When monoclinic YBi3S6 in P2_1/m, #11 is calculated with r2SCAN+rVV10 and r2SCAN, the centre of the most intense infrared absorption band is 157 cm^-1, the IIR of the strongest band is 2122 km/mol, the total IR intensity is 6767 km/mol and the highest polar longitudinal optical phonon frequency is 320 cm^-1.
When orthorhombic Ba2GeS3F2 in Pnma, #62 is calculated with r2SCAN meta-GGA, the centre of the most intense infrared absorption band is 232 cm^-1, the IIR of the strongest band is 405 km/mol, the total IR intensity is 2294 km/mol and the highest polar longitudinal optical phonon frequency is 466 cm^-1.
When CuPS3 in C2/m is calculated with r2SCAN meta-GGA, the centre of the most intense infrared absorption band is 463 cm^-1, the IIR of the strongest band is 844 km/mol, the total IR intensity is 1835 km/mol and the highest polar longitudinal optical phonon frequency is 592 cm^-1.
When trirutile-type Al2TeO6 is calculated with r2SCAN meta-GGA, the centre of the most intense infrared absorption band is 541 cm^-1, the IIR of the strongest band is 2448 km/mol, the total IR intensity is 7209 km/mol and the highest polar longitudinal optical phonon frequency is 861 cm^-1.
When orthorhombic SrYAgSe3 in Cmcm, #63 is calculated with r2SCAN+rVV10 and r2SCAN, the centre of the most intense infrared absorption band is 136 cm^-1, the IIR of the strongest band is 451 km/mol, the total IR intensity is 1394 km/mol and the highest polar longitudinal optical phonon frequency is 221 cm^-1.
When triclinic Zn2V3O8 in P1, #1 is calculated with r2SCAN+U and HSE06, the centre of the most intense infrared absorption band is 272 cm^-1, the IIR of the strongest band is 1204 km/mol, the total IR intensity is 14561 km/mol and the highest polar longitudinal optical phonon frequency is 831 cm^-1.
When CuFeS2 in I-42d is calculated with r2SCAN and HSE06, the centre of the most intense infrared absorption band is 361 cm^-1, the IIR of the strongest band is 408 km/mol, the total IR intensity is 1312 km/mol and the highest polar longitudinal optical phonon frequency is 400 cm^-1.
When tetragonal In2GeTe4 in I-4, #82 is calculated with r2SCAN+rVV10 and r2SCAN, the centre of the most intense infrared absorption band is 157 cm^-1, the IIR of the strongest band is 372 km/mol, the total IR intensity is 1040 km/mol and the highest polar longitudinal optical phonon frequency is 177 cm^-1.
When CaCrF4 in I4/mcm is calculated with r2SCAN+U and HSE06, the centre of the most intense infrared absorption band is 308 cm^-1, the IIR of the strongest band is 418 km/mol, the total IR intensity is 1554 km/mol and the highest polar longitudinal optical phonon frequency is 582 cm^-1.
We ran r2SCAN+U and HSE06 on triclinic V4OF11 in P1, #1 and found that its centre of the most intense infrared absorption band is 505 cm^-1, its IIR of the strongest band is 1158 km/mol, its total IR intensity is 7936 km/mol and its highest polar longitudinal optical phonon frequency is 849 cm^-1.
We ran r2SCAN meta-GGA on spinel zinc gallium oxide and found that its centre of the most intense infrared absorption band is 394 cm^-1, its IIR of the strongest band is 3082 km/mol, its total IR intensity is 4299 km/mol and its highest polar longitudinal optical phonon frequency is 669 cm^-1.
We ran r2SCAN+rVV10 and r2SCAN on Zr(H2PO4)(PO4)·2H2O in P21 and found that its centre of the most intense infrared absorption band is 3087 cm^-1, its IIR of the strongest band is 2293 km/mol, its total IR intensity is 21407 km/mol and its highest polar longitudinal optical phonon frequency is 3621 cm^-1.
We ran r2SCAN meta-GGA on monoclinic tricalcium tellurate in P2_1/c, #14 and found that its centre of the most intense infrared absorption band is 413 cm^-1, its IIR of the strongest band is 866 km/mol, its total IR intensity is 6750 km/mol and its highest polar longitudinal optical phonon frequency is 747 cm^-1.
When Y2ScN3 in P-3m1 is calculated with r2SCAN meta-GGA, the centre of the most intense infrared absorption band is 222 cm^-1, the IIR of the strongest band is 8726 km/mol, the total IR intensity is 13685 km/mol and the highest polar longitudinal optical phonon frequency is 604 cm^-1.
We ran r2SCAN meta-GGA on tetragonal NiSi3P4 in I-42m, #121 and found that its centre of the most intense infrared absorption band is 501 cm^-1, its IIR of the strongest band is 927 km/mol, its total IR intensity is 2606 km/mol and its highest polar longitudinal optical phonon frequency is 519 cm^-1.
When YSiF7 in P21 is calculated with r2SCAN meta-GGA, the centre of the most intense infrared absorption band is 683 cm^-1, the IIR of the strongest band is 641 km/mol, the total IR intensity is 3594 km/mol and the highest polar longitudinal optical phonon frequency is 849 cm^-1.